In2B2N2SbAs in R3m, 1/1 SL by PBEsol => density of states within about 0.4 eV of the Fermi level 0.086 states/eV per atom
ZrTiN2 in C2/m by PBE => density of states within about 0.4 eV of the Fermi level 0.407 states/eV per atom
YNiC2 in Amm2 by PBE => density of states within about 0.4 eV of the Fermi level 0.311 states/eV per atom
HfTiV2C2N2 in P4/mmm, 1/1 SL by SCAN => density of states within about 0.4 eV of the Fermi level 0.543 states/eV per atom
HfVSiGe in Pmm2 by rVV10 => density of states within about 0.4 eV of the Fermi level 0.780 states/eV per atom
InGaNAs in Pc, 2 + 2 superlattice by LDA => density of states within about 0.4 eV of the Fermi level 0.161 states/eV per atom
MnNiSeTe in P3m1 by AM05 => density of states within about 0.4 eV of the Fermi level 0.641 states/eV per atom, spin polarisation near the Fermi level 0.89 %, largest spin moment on one atom 3.366 μB
Ti6BSi2 in P-62m by PBEsol => density of states within about 0.4 eV of the Fermi level 0.718 states/eV per atom
Pd2GeSi in Pmc21 by TPSS => density of states within about 0.4 eV of the Fermi level 0.275 states/eV per atom
SrScSi4 in I-4m2 by r²SCAN => density of states within about 0.4 eV of the Fermi level 0.328 states/eV per atom
LaYNi2C4 in Pmm2, 2/2 SL by PBEsol => density of states within about 0.4 eV of the Fermi level 0.389 states/eV per atom
MnP-type PdGe in Pnma by r2SCAN+rVV10 => density of states within about 0.4 eV of the Fermi level 0.269 states/eV per atom